Simulation summary

[r2SCAN+rVV10] CdAl4Sb4S in No. 82: density = 4.41 g/cm^3, energy relative to competing phases = 78 meV/atom, cohesive energy = 3.36 eV atom⁻¹
[r2SCAN+rVV10] orthorhombic I in Cmce: density = 5.14 g/cm^3, energy relative to competing phases = 1 meV/atom, cohesive energy = 1.42 eV atom⁻¹ [expt.: density 4.93 g/cm³ (orthorhombic, 293 K), cohesive energy 1.111 eV per atom]
[r2SCAN] Mg5P8 in C2/m: density = 2.57 g/cm^3, energy relative to competing phases = 77 meV/atom, cohesive energy = 3.26 eV atom⁻¹
[r2SCAN] Y3Ni2Si2 (yttrium nickel silicide) in No. 71: density = 5.19 g/cm^3, energy relative to competing phases = 32 meV/atom, cohesive energy = 5.16 eV atom⁻¹, total density of states (TDOS) at EF = 0.59 per eV per atom
[r2SCAN] inverse spinel Zn2SnO4 in No. 74: density = 6.42 g/cm^3, energy relative to competing phases = 19 meV/atom, cohesive energy = 4.23 eV atom⁻¹ [expt.: Zn2SnO4 (spinel, Fd-3m): density 6.393 g/cm³ (X-ray density)]
[r2SCAN+rVV10] TiGeTe in No. 71: density = 6.82 g/cm^3, energy relative to competing phases = 150 meV/atom, cohesive energy = 4.32 eV atom⁻¹, total density of states (TDOS) at EF = 0.54 per eV per atom
[r2SCAN+rVV10] Ti4ZnBi2 in I4/mcm: density = 8.01 g/cm^3, energy relative to competing phases = -16 meV/atom, cohesive energy = 4.04 eV atom⁻¹, total density of states (TDOS) at EF = 0.625 per eV per atom
[r2SCAN] AlSbO3 in No. 148: density = 4.42 g/cm^3, energy relative to competing phases = -9 meV/atom, cohesive energy = 5.31 eV atom⁻¹
[r2SCAN] Sc4Fe3Ga16 in P4/mmm: density = 6.48 g/cm^3, energy relative to competing phases = 20 meV/atom, cohesive energy = 3.67 eV atom⁻¹, total density of states (TDOS) at EF = 0.33 per eV per atom
[r2SCAN+rVV10] CuCdGaS3 in Cm: density = 4.64 g/cm^3, energy relative to competing phases = 27 meV/atom, cohesive energy = 3.65 eV atom⁻¹
[r2SCAN+rVV10] Cs2Ca3I8 (cesium calcium iodide) in No. 2, spin-unpolarized: density = 3.64 g/cm^3, cohesive energy = 3.32 eV atom⁻¹
[r2SCAN] B2 TiAl: density = 3.90 g/cm^3, energy relative to competing phases = 139 meV/atom, cohesive energy = 4.44 eV atom⁻¹, total density of states (TDOS) at EF = 1.01 per eV per atom [expt.: TiAl (L1_0, P4/mmm): cohesive energy 4.51 eV per atom; TiAl (γ, L1_0, P4/mmm): density 3.837 g/cm³]
[r2SCAN+U+rVV10] Mn2V3O8 (manganese vanadium oxide) in No. 12: density = 4.59 g/cm^3, energy relative to competing phases = 22 meV/atom
[r2SCAN] NiPt4 in I4/m: density = 19.16 g/cm^3, energy relative to competing phases = 34 meV/atom, cohesive energy = 5.53 eV atom⁻¹, total density of states (TDOS) at EF = 1.19 per eV per atom
[r2SCAN] Cs2CuMnCl6 (cesium copper manganese chloride) in No. 12: density = 3.53 g/cm^3, energy relative to competing phases = 4 meV/atom, cohesive energy = 3.31 eV atom⁻¹
[r2SCAN] Ta2O5 (tantalum oxide) in No. 5: density = 9.34 g/cm^3, energy relative to competing phases = 413 meV/atom, cohesive energy = 6.98 eV atom⁻¹ [expt.: Ta2O5 (phase not stated): cohesive energy 7.16 eV per atom (atomization enthalpy at 298 K, from measured heats, thermochemical cycle); Ta2O5 (rhombic): density 8.2 g/cm³]